Computed values

Task: estimate the r²SCAN+rVV10 result for tetragonal (P42/nmc) ZrO2 co-doped with Al on 3.12% and Y on 3.12% of the cation sites, with compensating vacancies on 1.56% of the O sites (stress-free, one quasi-random Zr30AlYO63 cell).
Answer: mean Bader charge of Al 2.59 e, mean Bader charge of Zr 2.69 e, mean Bader charge of Y 2.27 e and mean Bader charge of O -1.36 e

Q: What does r²SCAN+rVV10 give for wurtzite Al0.75Sc0.25N with Zn on 8.33% of the cation sites and O on 8.33% of the anion sites (stress-free, one quasi-random Al32Sc12Zn4N44O4 cell)?
A: The mean Bader charge of Al is 2.50 e, the mean Bader charge of Zn is 1.11 e, the mean Bader charge of Sc is 1.90 e, the mean Bader charge of N is -2.30 e and the mean Bader charge of O is -1.51 e.

Q: What does r²SCAN+rVV10 give for zinc blende Al0.67Sc0.33N with Si on 18.8% of the cation sites and compensating vacancies on 6.25% of the cation sites (stress-free, one quasi-random Al20Sc16Si9N48 cell)?
A: The mean Bader charge of Al is 2.49 e, the mean Bader charge of Sc is 1.87 e, the mean Bader charge of Si is 3.14 e and the mean Bader charge of N is -2.25 e.

Task: estimate the r²SCAN+rVV10 result for layered hexagonal Al0.67Sc0.33N (layers constrained to be planar) doped with 6.25% Zn on the cation sublattice and charge-compensated by 2.08% vacancies on the N sublattice (stress-free, one quasi-random Al29Sc16Zn3N47 cell).
Answer: mean Bader charge of Al 2.51 e, mean Bader charge of Sc 1.87 e, mean Bader charge of Zn 1.02 e and mean Bader charge of N -2.25 e

Q: What does r²SCAN+rVV10 give for (Li, V)-codoped w-AlN with Li on 16.7% and V on 16.7% of cation sites (stress-free, one quasi-random Al32Li8V8N48 cell)?
A: The mean Bader charge of Al is 2.50 e, the mean Bader charge of Li is 0.88 e, the mean Bader charge of V is 1.96 e and the mean Bader charge of N is -2.14 e.

Q: What does r²SCAN+rVV10 give for rock salt AlN with Hf on 4.17% of the cation sites and C on 4.17% of the anion sites (stress-free, one quasi-random Al46Hf2C2N46 cell)?
A: The mean Bader charge of Al is 2.54 e, the mean Bader charge of Hf is 2.34 e, the mean Bader charge of N is -2.51 e and the mean Bader charge of C is -2.93 e.

Q: What does r²SCAN+rVV10 give for (Mg, Ti)-codoped w-AlN with Mg on 8.33% and Ti on 8.33% of cation sites ((0001) film at -1% biaxial strain, one quasi-random Al40Mg4Ti4N48 cell)?
A: The mean Bader charge of Al is 2.50 e, the mean Bader charge of Mg is 1.69 e, the mean Bader charge of Ti is 2.04 e and the mean Bader charge of N is -2.39 e.

Q: What does r²SCAN+rVV10 give for layered hexagonal (held flat) AlN with In on 16.7% of the cation sites, with the dopants filling adjacent basal planes in turn (stress-free, Al40In8N48 cell)?
A: The mean Bader charge of Al is 2.51 e, the mean Bader charge of In is 1.68 e and the mean Bader charge of N is -2.38 e.